Computed values

SnAuLi2 [F-43m, no. 216] by GGA-PBEsol (remark: without LO-TO splitting) => highest phonon wavenumber at q = 0 (without LO–TO splitting) 345 cm⁻¹
zinc-blende aluminum arsenide [F-43m, no. 216] by PET-OMAD-S (machine-learned potential) => VRH shear modulus G 36.44 GPa, Young's modulus (Voigt–Reuss–Hill average) 92.64 GPa, c11 99.76 GPa, c12 51.32 GPa, c44 47.92 GPa, VRH Poisson's ratio 0.271 [experimental value: shear modulus 42.4 GPa, Young's modulus 116 GPa, C11 120 GPa, C12 57.5 GPa (zincblende), C44 57.2 GPa (zinc blende, 300 K), Poisson's ratio 0.27]
CuWTa2 [P4/mmm, no. 123] by GGA-PBEsol (remark: without LO-TO splitting) => highest phonon wavenumber at q = 0 (without LO–TO splitting) 196 cm⁻¹
NbTaGe [P3m1, no. 156] by GGA-PBEsol => Debye temperature derived from elastic moduli 242.8 K
Al6WTa [Cmmm, no. 65] by GGA-PBEsol => DOS within ~0.2 eV of E_F 0.358 states/eV per atom, VRH shear modulus G 98.07 GPa, Young's modulus (Voigt–Reuss–Hill average) 240.4 GPa, VRH Poisson's ratio 0.226, speed of sound (longitudinal, polycrystalline) 6.206 km/s, polycrystalline transverse sound velocity 3.694 km/s
IrCu3 [Pm-3m, no. 221] by PW91 => DOS within ~0.4 eV of E_F 0.761 states/eV per atom, largest normal-mode wavenumber at the simulation cell's Brillouin-zone center 251.8 cm⁻¹, ΔE_mix vs. Fm-3m Ir and Fm-3m Cu 129.9 meV/atom
rock-salt niobium monocarbide, [110] axis strained uniaxially by +2.4% by r²SCAN => lowest q = 0 optical phonon frequency ν_opt (minus sign if imaginary) 480.7 cm⁻¹
ordered CdS0.5Te0.5 [P-4m2, no. 115], (001)-plane biaxial strain: -0.75% by Stillinger-Weber (force field) => E(ε) − E(0) 0.748 meV/atom, direction-averaged in-plane stress σ_ip (positive for tension) -0.551 GPa